First-principles data

amorphous InGaZnO4, Ga atom (bonded to 4 O; 3.75 Å from the defect) at an O vacancy holding one H (charge -1; as H on metal; the missing O was bonded to 2 Ga and 1 Zn; nearest metals Ga at 1.6 Å, Zn at 1.6 Å, Ga at 1.9 Å, Zn at 3.6 Å and Ga at 3.8 Å)
functional: r²SCAN
remark: such values missed their lab check; a learned potential made the glass; metals trap two of the electrons, and in HSE06 such forms are almost never as stable as charge +1; includes a lasting rearrangement of the glass
⁷¹Ga NMR quadrupolar coupling parameter C_Q: 11.4 MHz
η (EFG): 0.55